Crystal	Functional	Remark	Result
orthorhombic SrGd2O4(001)/orthorhombic Na3AgO2(112) interface	r²SCAN+rVV10	-	work of separation 0.999 J/m²; shortest distance across 2.27 Å; interface dipole 1.13 eV
tetragonal Ti2N(111)/orthorhombic Sb2S3(100) interface	r²SCAN+rVV10	this method failed a lab check: work of separation	work of separation 3.02 J/m²
trigonal Ta2C(01-11)/cubic CaO(100) interface, coincidence cell 2	r²SCAN+rVV10	this method failed a lab check: work of separation	work of separation 0.981 J/m²
P42/mnm MgF2(101) on R-3m LiRhO2(0001)	r²SCAN+rVV10	-	work of separation 0.418 J/m²; shortest distance across 1.84 Å; interface dipole 0.539 eV
I41/amd TiO2(112) on Cmc21 Ca3Ti2O7(100)	r²SCAN+rVV10	-	work of separation 1.60 J/m²; shortest distance across 1.81 Å; interface dipole 3.98 eV
cubic NaCl(100)/tetragonal RbAgO(110) interface	r²SCAN+rVV10	-	work of separation 0.252 J/m²; shortest distance across 2.36 Å; interface dipole 0.497 eV
α-Al(100)/cubic VN(100) interface	r²SCAN+rVV10	-	work of separation 1.96 J/m²; shortest distance across 1.94 Å; contact potential 0.706 eV
tetragonal MnO2(100)/tetragonal HfO2(100) interface	r²SCAN+rVV10	-	work of separation 1.67 J/m²; shortest distance across 1.77 Å; interface dipole 1.85 eV
orthorhombic AlGaN2(010) [wurtzite (10-10)]/hexagonal AlN(10-10) interface	r²SCAN+rVV10	-	work of separation 4.89 J/m²; shortest distance across 1.88 Å; interface dipole 0.321 eV
cubic KCl(100)/cubic AgCl(100) interface	r²SCAN+rVV10	-	work of separation 0.345 J/m²; shortest distance across 2.81 Å; interface dipole -1.13 eV
Fm-3m Ca(100) on Fm-3m YSb(100)	r²SCAN+rVV10	-	work of separation 1.05 J/m²; shortest distance across 3.03 Å; contact potential -1.23 eV
cubic CaSe(100)/cubic AlSb(110) interface	r²SCAN+rVV10	-	work of separation 0.517 J/m²; shortest distance across 2.53 Å; interface dipole -1.22 eV
fcc Rh(110)/B2 TbMg(110) interface	r²SCAN+rVV10	-	work of separation 4.51 J/m²; shortest distance across 2.63 Å; contact potential 0.830 eV
P63/mmc Ta2GaC(0001) on Fm-3m CdF2(110)	r²SCAN+rVV10	this method failed a lab check: work of separation	work of separation 2.47 J/m²
P-31m SrSb2O6(11-20) on Fm-3m ThO2(111)	r²SCAN+rVV10	-	work of separation 1.41 J/m²; shortest distance across 1.94 Å; interface dipole 1.44 eV
Fm-3m CaF2(111) on R-3m Sr2NBr(0001)	r²SCAN+rVV10	-	work of separation 0.638 J/m²; shortest distance across 2.54 Å; interface dipole -2.94 eV
hexagonal NbSe2(0001)/cubic La(111) interface, coincidence cell 4	r²SCAN+rVV10	-	work of separation 2.46 J/m²; shortest distance across 2.92 Å; contact potential 2.29 eV
rutile IrO2(101)/α2-Ti3Al(10-10) interface	r²SCAN+rVV10	-	work of separation 6.36 J/m²; shortest distance across 1.93 Å; contact potential 1.83 eV
Pt(001)–CaSnO3(001) interface	r²SCAN+rVV10	this method failed a lab check: a work of adhesion's change between two substrates	work of separation 2.01 J/m²; work of adhesion (at most twice the metal's surface energy) 2.01 J/m²; contact angle 101 degrees
orthorhombic SnS(100)/monoclinic In6S7(101) interface, coincidence cell 3	r²SCAN+rVV10	-	work of separation 0.318 J/m²; shortest distance across 3.10 Å; interface dipole -0.387 eV
Fm-3m NaCl(100) on F-43m ZnSe(110), fit 2	r²SCAN+rVV10	-	work of separation 0.295 J/m²; shortest distance across 2.58 Å; interface dipole -1.01 eV
orthorhombic LaInO3(100)/cubic ScF3(110) interface	r²SCAN+rVV10	-	work of separation 2.12 J/m²; shortest distance across 1.98 Å; interface dipole -2.44 eV
R-3m MgCN2(01-12) on I-42d CuBSe2(103)	r²SCAN+rVV10	-	work of separation 0.448 J/m²; shortest distance across 2.00 Å; interface dipole -0.938 eV
hexagonal Nb3Se4(11-20)/hexagonal InGaO3(0001) interface	r²SCAN+rVV10	this method failed a lab check: work of separation	work of separation 1.28 J/m²
orthorhombic PdSi(011)/C-type Dy2O3(110) interface	r²SCAN+rVV10	this method failed a lab check: work of separation	work of separation 1.63 J/m²
Pbcn Mo2C(010) on F-43m BeSe(110)	r²SCAN+rVV10	this method failed a lab check: work of separation	work of separation 1.94 J/m²
orthorhombic ScAlO3(100)/cubic AlAs(110) interface	r²SCAN+rVV10	-	work of separation 0.761 J/m²; shortest distance across 1.81 Å; interface dipole -1.17 eV
cubic KMnF3(110)/monoclinic As2Se3(010) interface	r²SCAN+rVV10	-	work of separation 0.414 J/m²; shortest distance across 2.77 Å; interface dipole 0.410 eV
rhombohedral Al2O3(0001)/rhombohedral MoS2(0001) interface	r²SCAN+rVV10	-	work of separation 0.433 J/m²; shortest distance across 2.78 Å; interface dipole 0.664 eV
tetragonal TaAs(101)/cubic GaSb(110) interface	r²SCAN+rVV10	this method failed a lab check: work of separation	work of separation 1.70 J/m²
P-3m1 La2O3(01-11) on P-3m1 Pr2O3(01-11)	r²SCAN+rVV10	-	work of separation 2.00 J/m²; shortest distance across 2.35 Å; interface dipole -0.163 eV
P4/nmm CaHI(001) on Fd-3m Si(100), fit 3	r²SCAN+rVV10	-	work of separation 0.251 J/m²; shortest distance across 3.50 Å; interface dipole -0.443 eV